{"compound": "amorphous In-Ga mixed oxide with a molar In-to-Ga ratio of 2:1", "system": "O atom (bonded to 4 In; 3.15 Å from the defect) at interstitial H (charge +1; as a hydroxyl; nearest metals Ga at 2.6 Å, In at 2.7 Å, In at 2.8 Å, In at 2.8 Å and Ga at 3.1 Å)", "method": "r2SCAN meta-GGA", "remark": "not checked against measurements; a learned potential made the glass; without the cell's charged background, about 0.2 eV higher per unit of positive charge; with the core hole its sign may differ", "O 1s binding energy shift without final-state effects, relative to the O average in the defect-free film [eV]": 0.38, "ΔE_B(O 1s, initial state) with respect to the same site in the defect-free cell [eV]": 0.05}